Calculated properties

Q: What does r²SCAN on r²SCAN+rVV10 geometries give for a freestanding (001)-oriented tetragonal ZrO$_2$ (P42/nmc) thin film with a thickness of 8 cation layers (indexed on a 3.6 × 3.6 × 5.2 Å cell, bare) (remark: not checked against measurements)?
A: The surface formation energy (mean of both faces) is 1.4 J/m², the energy with respect to the bulk monoclinic (P21/c) phase is 359.2 meV per cation, the E$_{rel}$ of the parent crystal (reference: bulk monoclinic P21/c) is 79.8 meV per cation and the magnitude of the vacuum potential step across the slab is 0.00 eV.

Task: estimate the HSE06 on r²SCAN+rVV10 geometries result for a freestanding (011)-oriented monoclinic Hf$_{0.5}$Zr$_{0.5}$O$_2$ (P21/c) thin film with a thickness of 5 cation layers (Hf and Zr in alternate planes, bare) (remark: not checked against measurements).
Answer: surface formation energy (mean of both faces) 1.7 J/m², energy with respect to the bulk monoclinic (P21/c) phase 787.9 meV per cation and magnitude of the vacuum potential step across the slab 0.42 eV

Q: What does r²SCAN on r²SCAN+rVV10 geometries give for a free-standing (0001) film of 6 cation layers cut from α (corundum, R-3c) Ga2O3 (indexed on a 5.0 × 5.0 × 13.4 Å cell, with 1 H2O taken up on each face per 22 Å² cell) (remark: the same calculation in r2SCAN+rVV10 missed its lab check)?
A: The surface formation energy (mean of both faces, relative to the crystal and free H2O at 0 K) is 0.4 J/m² and the reaction energy per H$_2$O taken up by the bare film (negative if exothermic) is -1.212 eV.

Q: What does one-shot HSE06 on r²SCAN+rVV10 orbitals and geometries give for a freestanding (110)-oriented tetragonal HfO$_2$ (P42/nmc) thin film with a thickness of 6 cation layers (indexed on a 3.6 × 3.6 × 5.2 Å cell, with 4 H2O taken up on each face per 26 Å² cell) (remark: the same calculation in r2SCAN+rVV10 missed its lab check)?
A: The surface formation energy (mean of both faces, relative to the crystal and free H2O at 0 K) is -0.8 J/m².

Q: What does LDA on r²SCAN+rVV10 geometries give for a freestanding anatase (I41/amd) TiO$_2$ (112) slab with 6 cation layers (in-plane lattice relaxed, with areas as cut, bare) (remark: not checked against measurements)?
A: The surface formation energy (mean of both faces) is 1.1 J/m² and the magnitude of the vacuum potential step across the slab is 0.00 eV.

Task: estimate the r²SCAN+rVV10 on rescaled PBEsol geometries result for the (331) face of NiSi$_2$ (fluorite structure, unreconstructed, terrace ending in a whole Si-Ni-Si layer, vicinal to (111), third lowest-energy edge termination in PBEsol at midway chemical potentials, whose least coordinated atom is Si with 4 neighbours, with 1 more Si atom per period than the crystal and its terraces would have) (remark: not checked against measurements).
Answer: surface formation energy (chemical potentials midway between the pure elements' limits) 1.8 J/m²

Q: What does r²SCAN+rVV10//rev-vdW-DF2 give for the (001) face of Al$_3$V [No. 139] (outer planes as cut: AlV/Al2/AlV/Al2 at depths of 0.0/2.1/4.1/6.2 Å, axes: 3.8 × 3.8 × 8.3 Å) (remark: not checked against measurements)?
A: The surface formation energy (at mid-range chemical potentials) is 2.6 J/m².

Task: estimate the r²SCAN on r²SCAN+rVV10 geometries result for a substrate-free cubic CeO$_2$ film (Fm-3m fluorite phase, (111) orientation, 3 cation layers) (bare) (remark: not checked against measurements).
Answer: surface formation energy (mean of both faces) 0.8 J/m², energy relative to the bulk cubic (fluorite, Fm-3m) phase 448.1 meV per cation and magnitude of the vacuum potential step across the slab 0.01 eV

Task: estimate the GGA-PBEsol result for the (3 2 $\bar{1}$) surface plane of Mo [No. 229] (unreconstructed, vicinal to (110)) (remark: not checked against measurements).
Answer: surface formation energy 3.4 J/m²

Q: What does LDA on rescaled PBEsol geometries give for the (6 5 -1) surface of Nb [Im-3m] (unreconstructed, vicinal to (110)) (remark: not checked against measurements)?
A: The surface formation energy is 2.5 J/m².

Q: What does r²SCAN+rVV10 on rescaled PBEsol geometries give for the (2 1 $\bar{1}$) surface plane of MoSi$_2$ (C11b structure, unreconstructed, vicinal to (110), third lowest-energy edge termination in PBEsol at midway chemical potentials, whose least coordinated atom is Mo with 5 neighbours, with 1 fewer Si atom per period than the crystal and its terraces would have) (remark: not checked against measurements)?
A: The surface formation energy (chemical potentials midway between the pure elements' limits) is 3.3 J/m².

Q: What does r²SCAN+rVV10 give for a freestanding rutile-type SnO$_2$ (P42/mnm) nanosheet with (101) faces and a thickness of 6 cation layers (with 1 HCl taken up on each face per 27 Å² cell) (remark: not checked against measurements)?
A: The surface formation energy (mean of both faces, relative to the crystal and free HCl at 0 K) is 0.6 J/m², the excess energy over bulk rutile (space group P42/mnm) and isolated HCl at 0 K is 172.2 meV per cation and the reaction energy per HCl taken up by the bare film (negative if exothermic) is -2.245 eV.